Computed values

| Formula | Symmetry | Theory | Remark | Result |
|---|---|---|---|---|
| hexagonal SrCaAs2 | P-62m | r2SCAN+rVV10 | - | electric field gradient Vzz at Sr -2.26 ×10²¹ V/m²; EFG asymmetry (Sr) 0.12; Sr quadrupolar coupling constant CQ (absolute value) 16.7 MHz; highest pure quadrupole resonance frequency of strontium 2.78 MHz; electric field gradient Vzz at Ca -0.94 ×10²¹ V/m²; EFG asymmetry (Ca) 0.17 |
| tetragonal CsAgCl3 | I4/mmm | r2SCAN+rVV10 | - | electric field gradient Vzz at Cs 0.24 ×10²¹ V/m²; EFG asymmetry (Cs) 0.00; Cs quadrupolar coupling constant CQ (absolute value) 0.020 MHz; highest pure quadrupole resonance frequency of cesium 0.004 MHz |
| triclinic C18H22N4O8 | P-1 | r2SCAN+rVV10 | - | electron effective mass along a 1.6 m₀; me* at 19° from [01−1] 42 m₀ |
| monoclinic Cs2VCl4F2 | C2/m | r2SCAN+U+rVV10 | - | hole effective mass along b 11 m₀; hole effective mass at 9° from the normal to the bc plane 11 m₀; effective mass of holes at 9° to the c-axis 16 m₀ |
| orthorhombic KSr2NbO5 | Immm | r2SCAN + spin-orbit coupling | - | r²SCAN bandgap including SOC 3.27 eV |
| rhombohedral Sr3Ir7Zn2 | R-3m | r²SCAN | metallic, and in good metals electrons carry most of the heat | Pugh's ratio B/G 2.91; longitudinal acoustic velocity 4.22 km s⁻¹; sound velocity vT (shear mode) 2.05 km s⁻¹; average elastic wave velocity vm 2.30 km s⁻¹; Debye temperature (ΘD) 260 K; minimum lattice thermal conductivity κ_min 0.67 W m⁻¹ K⁻¹ |
| orthorhombic Pb2Cu3O2(NO3)2(SeO3)2 | Cmc2_1 | r2SCAN+rVV10 | - | elastic stiffness constant C44 24.4 GPa; elastic stiffness constant C55 15.7 GPa; elastic stiffness constant C66 9.1 GPa |
| tetragonal NH4FeCl4 | I4_1/a | r2SCAN+U+rVV10 | - | hole eff. mass (ab plane) 5.8 m₀; hole effective mass along the c axis 17 m₀ |